First-principles data

Task: estimate the r²SCAN + Boltzmann transport with a constant mean free path result for Hf3Al3C5 [P63/mmc] (r2SCAN-relaxed structure) (remark: not checked against measurements).
Answer: transverse orbital magnetoresistance Δρ/ρ (averaged over three axes, with field times mean free path at 100 T nm) 0.75 %, transverse orbital magnetoresistance Δρ/ρ (averaged over three axes, with field times mean free path at 1000 T nm) 46 %, longitudinal orbital magnetoresistance Δρ/ρ (averaged over three axes, with field times mean free path at 100 T nm) 0.016 % and longitudinal orbital magnetoresistance Δρ/ρ (averaged over three axes, with field times mean free path at 1000 T nm) 0.58 %

Task: estimate the LC-ωPBE-D3(BJ)/SMD//B3LYP-D4 result for the aqueous cleavage of the Ti-N bond of Ti(OH)3-NHTi(OH)3 (a cluster model of the oxidised surface of a nitride of Ti) by Cl⁻ (3 further explicit waters, etchant at 1 mol/L, a path on which the metal first binds the new group) (remark: this method missed its lab check; a lower path may exist; the metal has fewer neighbors than in many solids, so may react far more easily than its film; the metal may hold too few waters; ωB97M-V's barriers on metals are below measured ones; forms with a further bridge, which can be much lower, were left out).
Answer: Gibbs energy barrier at 25 °C (largest rise from the reactants or any minimum reached first) 120.1 kJ/mol and log10 of the Eyring rate per bond in s⁻¹ (25 °C, 1 mol/L of etchant) -8.3

Q: What does HSE06-D3(BJ)//r²SCAN+rVV10 give for the etch step (*O)2SnF2 + HF(g) + H2O(g) → (*O)SnF3···*OH + H2O(g) (HF adding across the Sn-O back bond, with H2O as the proton's relay; once the site has reacted with 1 HF; Sn in place of the reacting Si atom; the site also has a dative bond to *OH) on α-cristobalite SiO2(101) with 4.9 single silanols per nm² (1.63 nm² cell) (remark: not checked against measurements; a lower adsorbed state, with the proton already passed, may exist)?
A: The co-adsorption energy of both molecules before reaction (negative if bound) is -1.32 eV.

Task: estimate the optB88-vdW//r²SCAN+rVV10 result for the reaction [C6H15O3Si]* + Ru(dmbd)(CO)3 → [C6H15O3Si]Ru(dmbd)(CO)2* + CO (Ru(dmbd)(CO)3 = tricarbonyl(2,3-dimethylbutadiene)ruthenium) at a full inhibitor layer of trimethoxy(propyl)silane (bound by Si(nPr)(OMe)3 → SiC6H15O3* + ½ H2; 1.9 per nm²) on clean Ru(0001) surface (A = 1.57 nm² per cell) (remark: not checked against measurements).
Answer: transition-state energy (relative to the separated reactants) 0.97 eV, activation barrier (from the adsorbed state) 1.64 eV, reaction energy (from the separated reactants to the adsorbed products) 0.80 eV and reaction energy (from the separated reactants to the separated products) 1.03 eV

Task: estimate the ωB97M-V//ωB97X-D3(BJ) result for gaseous Ir(CO)3(NO) (name: tricarbonyl(nitrosyl)iridium).
Answer: change in the cation's energy on relaxing from the neutral's geometry -1.19 eV and change in the anion's energy on relaxing from the neutral's geometry -1.01 eV

Task: estimate the scalar-relativistic Hartree-Fock result for the Ru–Ru pair (neutral atoms, isolated) (lowest-energy state found, with respect to the isolated atoms) (remark: not checked against measurements).
Answer: interaction energy (0.7 Å apart) 934.8 eV, interaction energy (0.8 Å apart) 541.6 eV, interaction energy (0.9 Å apart) 315.3 eV, interaction energy (1 Å apart) 187.4 eV, interaction energy (1.1 Å apart) 113.6 eV and interaction energy (1.2 Å apart) 68.96 eV

Task: estimate the DFT-PBEsol result for Cl-doped Σ11 (332)[1-10] symmetric tilt grain boundary in fcc Cu (one solute per 1.20 nm² of boundary area) (remark: the same calculation in r2SCAN missed its lab check).
Answer: segregation energy from a substitutional site in bulk Cu (negative if bound) (most stable site) -0.84 eV

Task: estimate the DFT (LDA) result for Ca-Hf co-doped wurtzite GaN with 8.33% Ca and 8.33% Hf on the cation sites (stress-free, single Ga40Ca4Hf4N48 special quasirandom structure, collective polarization reversal through the hexagonal-BN-like intermediate) (remark: not checked against measurements).
Answer: switching barrier 326.9 meV per formula unit, energy of the reversed state relative to the start, with the dopants left in place 12.9 meV per formula unit and spontaneous polarization (half the charge switched along c) 125.8 μC/cm²

Q: What does PBEsol on rescaled r²SCAN geometries give for a free-standing (100) slab, 1.04 nm thick, of RuAl [Pm-3m] (7-layer slab, Al-terminated on both sides)?
A: The density of states at the Fermi level is 0.531 states/(eV atom).

Q: What does ωB97M-V//ωB97X-D3(BJ) give for the gas-phase dissociation AlMe3(CO)⁻ → AlMe2(CO)⁻ + CH3 (remark: not checked against measurements; spin-contaminated)?
A: The dissociation energy at 0 K is 3.13 eV.

Task: estimate the HSE06 on r²SCAN geometries result for an O atom (bonded to 2 In and 2 Zn; 3.34 Å from the defect) at an O vacancy holding one H (charge +1; as H on metal; the missing O was bonded to 3 Ga and 1 Zn; nearest metals Ga at 2.1 Å, Zn at 2.2 Å, Ga at 2.4 Å, Ga at 2.5 Å and Ga at 3.1 Å) in InGaZnO4 in a low-density amorphous state at 5.53 g/cm³ (remark: such values missed their lab check; a learned potential made the glass; the structure isn't a minimum in HSE06).
Answer: quadrupole coupling C_Q of ¹⁷O 2.61 MHz

Q: What does PBE0-D3(BJ)//ωB97X-D3(BJ) give for the gas-phase dissociative ionization e⁻ + WH2Cl4 → WHCl4⁺ + H + 2 e⁻ (remark: not checked against measurements)?
A: The thermochemical threshold energy at 0 K is 10.02 eV.

Task: estimate the ωB97M-V without VV10//ωB97X-D3(BJ) result for gaseous SeO(OH)2 (name: dihydroxooxoselenium).
Answer: dipole moment 0.75 D

Task: estimate the r²SCAN + Boltzmann transport result for Ru/Mo(100) (bcc) with one Ru adatom per cell (surface cell area 159 Å²) (remark: this method missed its lab check; the bare face reconstructs in this cell).
Answer: diffuseness 1 - p of electron scattering (share of drift momentum lost, 0 if specular) 0.749, added resistivity times thickness per surface of a thick film 9.59 μΩ cm nm, diffuse-scattering cross-section per defect 18.3 Å² and rise in resistivity times thickness over the clean surface's, scaled to one defect per nm² 2.34 μΩ cm nm

Q: What does r²SCAN+rVV10 give for the etch step *WO2 + *Cl → WO2Cl(g) (the W is an adatom, and takes Cl from the terrace) on W(110) with 5.3 Cl/nm² on the terrace (surface area of 1.13 nm² per cell) (remark: the open-shell product is less sure)?
A: The zero-point correction to the reaction energy (to the separated products) is -0.03 eV.

Task: estimate the scalar-relativistic MP2 result for an isolated pair of neutral Pd and Xe atoms (lowest electronic state found, relative to the separate atoms) (remark: not checked against measurements; less sure, as one determinant describes the pair poorly).
Answer: interaction energy (0.8 Å apart) 695.5 eV and interaction energy (0.9 Å apart) 444.2 eV